Computed values

Formula	Symmetry	Method	Average volume per atom [Å^3/atom]
monoclinic Sr$_{2}$Ag(AsO$_{4}$)$_{2}$	C2/m	r²SCAN	16.0
monoclinic MnPt$_{6}$Cu$_{5}$	P2/m	r²SCAN	13.7
hexagonal Sr$_{2}$TeS	P6$_{3}$/mmc	r2SCAN+rVV10	32.0
monoclinic RbCoHfS$_{3}$	P2$_{1}$/m	r²SCAN	23.2
triclinic CuFe$_{2}$V$_{3}$O$_{12}$	P$\bar{1}$	r2SCAN+U	13.0
Sr(AsF6)(BF4)	Pnma	r²SCAN	13.6
MnThBr6	P-31m	r2SCAN+U+rVV10	34.0
tetragonal CaYMg	P4/nmm	r²SCAN	32.7
monoclinic YNi$_{11}$Si	C2/m	r²SCAN	11.8
rhombohedral Ti$_{3}$IrSe$_{8}$	R$\bar{3}$m	r2SCAN+rVV10	22.0
monoclinic Y$_{3}$AmS$_{6}$	P2$_{1}$/m	r²SCAN	23.6
orthorhombic GdY$_{2}$SbO$_{7}$	Cmcm	r²SCAN	13.3